polar orthorhombic (Pca21) HfO2 ((001) film at -2% biaxial strain) was studied in r²SCAN+rVV10, where its mean atomic charge of Hf from Bader analysis equals 2.73 e and its mean atomic charge of O from Bader analysis equals -1.36 e. Hf0.5Zr0.5O2 in the centrosymmetric, antipolar orthorhombic Pbca structure (-1% biaxial strain relative to the polar phase's (111) plane, lowest-energy orientation for this phase, one Hf16Zr16O64 SQS cell) was studied in r²SCAN+rVV10, where its mean atomic charge of Hf from Bader analysis equals 2.73 e, its mean atomic charge of Zr from Bader analysis equals 2.69 e and its mean atomic charge of O from Bader analysis equals -1.35 e.